First-principles data

Ag2Mo2O7 in P-1, (001) surface, ending in Ag over O, from the bulk band edges by HSE06 -> ionization potential 6.76 eV
Y3In5S12 in P21/m, (001) surface, ending in S over InS, from the bulk band edges by HSE06 -> ionization potential 7.07 eV
K2SrCr2O8 (01-12) surface in R-3m, O termination above K, from the bulk band edges by HSE06 -> ionization potential 7.81 eV
SiAs4Se8 (1 0 0) surface in F-43m, As2Se4 termination above Si, from the bulk band edges by r²SCAN+rVV10 -> ionization potential 5.31 eV
AgBiCu2F8 in I422, (001) surface, ending in half a plane of Cu over 4 F, from the bulk band edges by r2SCAN -> ionization potential 6.88 eV
C6H6CdN10O2S (1 0 2) surface in P-1, N termination above C2H2N, from the bulk band edges by r²SCAN+rVV10 -> ionization potential 6.43 eV
CaPb2UO6 (0 0 1) surface in P21/c, PbO termination above O, from the bulk band edges by HSE06 -> ionization potential 6.08 eV
ordered Ba1.5Ca0.5Sn (0 1 1) surface in Ibam, Sn termination above Ba, from the bulk band edges by r2SCAN -> ionization potential 3.00 eV
Sn3GeTe4 in R3m, (11-20) surface, ending in half a plane of Sn2Te2 over SnGeTe2, from the bulk band edges by HSE06 -> ionization potential 4.19 eV
Sr3In(BO3)3 (31-42) surface in R-3, SrO (out of Sr3B3O5) termination above O, O, Sr2B3O4 (out of Sr3B3O5) and 2 O, from the bulk band edges by HSE06 -> ionization potential 6.77 eV
alpha-La2W2O9 (1 0 0) surface, a half-occupied layer of O termination above a half-occupied layer of O and O, from the bulk band edges by HSE06 -> ionization potential 8.19 eV
AgNiF3 (0 0 1) surface in Cmcm, F termination above Ni, from the bulk band edges by HSE06 -> ionization potential 7.80 eV